Simulation summary

Q: What does DFT (r2SCAN) give for Ca3SbBrCl2 [P4/mmm]?
A: The theoretical density is 3.016 g/cc, the average nearest-neighbor distance is 2.973 angstrom, the lattice constant a is 6.038 angstrom, the c lattice constant is 5.931 angstrom, the average distance from Br to its 4 nearest neighbors is 3.019 angstrom and the average distance from Cl to its 4 nearest neighbors is 2.992 angstrom.

Q: What does r2SCAN+D3(BJ) give for Re3S5Se [P3m1]?
A: The theoretical density is 7.966 g/cc, the average nearest-neighbor distance is 2.395 angstrom, the lattice constant a is 3.284 angstrom, the c lattice constant is 17.80 angstrom and the mean distance d_avg of the 6 nearest atoms from the Re site is 2.404 angstrom.

Q: What does DFT-PBEsol give for Sr2SbH [P4/nmm]?
A: The theoretical density is 4.730 g/cc, the average nearest-neighbor distance is 2.666 angstrom, the lattice constant a is 4.805 angstrom, the c lattice constant is 9.063 angstrom and the Sr-site bond distance averaged over the first neighbor shell is 2.507 angstrom.

Task: estimate the DFT (r2SCAN) result for PdCu2Al3 [P4/mmm].
Answer: theoretical density 6.516 g/cc, average nearest-neighbor distance 2.580 angstrom, lattice constant a 3.038 angstrom, c lattice constant 8.684 angstrom and mean distance d_avg of the 8 nearest atoms from the Cu site 2.575 angstrom

Q: What does r2SCAN+rVV10 give for OsGaOCl4 [C2/m]?
A: The theoretical density is 4.872 g/cc, the average nearest-neighbor distance is 2.283 angstrom, the lattice constant a is 11.84 angstrom, the b lattice parameter is 3.654 angstrom, the c lattice constant is 6.899 angstrom and the β angle of the conventional unit cell is 107.5 degrees.

Task: estimate the DFT (r2SCAN) result for BaAuAs2 [Cmcm].
Answer: theoretical density 7.993 g/cc, average nearest-neighbor distance 2.827 angstrom, lattice constant a 4.855 angstrom, b lattice parameter 17.48 angstrom, c lattice constant 4.742 angstrom and mean distance d_avg of the 5 nearest atoms from the Au site 2.659 angstrom

Task: estimate the DFT (r2SCAN) result for KBa2InBr6 [R3].
Answer: theoretical density 3.533 g/cc, average nearest-neighbor distance 3.224 angstrom, lattice constant a 8.354 angstrom, c lattice constant 21.18 angstrom and mean distance d_avg of the 6 nearest atoms from the Ba site 3.226 angstrom

Q: What does rVV10 give for Pb4S3SeTe4 [P3m1]?
A: The theoretical density is 6.845 g/cc, the average nearest-neighbor distance is 2.938 angstrom, the lattice constant a is 3.961 angstrom, the c lattice constant is 27.03 angstrom and the mean distance d_avg of the 6 nearest atoms from the Pb site is 3.145 angstrom.

Q: What does DFT-PBEsol give for LuScSi [I4/mmm]?
A: The theoretical density is 6.524 g/cc, the average nearest-neighbor distance is 2.851 angstrom, the lattice constant a is 4.107 angstrom, the c lattice constant is 14.97 angstrom and the mean distance d_avg of the 5 nearest atoms from the Lu site is 2.960 angstrom.

Task: estimate the DFT (r2SCAN) result for BaPt2Cu3 [P6/mmm].
Answer: theoretical density 11.12 g/cc, average nearest-neighbor distance 2.682 angstrom, lattice constant a 5.522 angstrom, c lattice constant 4.061 angstrom and mean distance d_avg of the 6 nearest atoms from the Pt site 2.581 angstrom

Task: estimate the DFT (r2SCAN) result for Ta2Nb3WC6 [P3m1].
Answer: theoretical density 11.23 g/cc, average nearest-neighbor distance 2.218 angstrom, lattice constant a 3.150 angstrom, c lattice constant 15.43 angstrom and mean distance d_avg of the 6 nearest atoms from the W site 2.195 angstrom

Task: estimate the DFT-PBEsol result for Zr2ZnGa5 [Cmmm].
Answer: theoretical density 7.352 g/cc, average nearest-neighbor distance 2.728 angstrom, lattice constant a 5.488 angstrom, b lattice parameter 8.948 angstrom, c lattice constant 5.487 angstrom and mean distance d_avg of the 12 nearest atoms from the Zr site 2.889 angstrom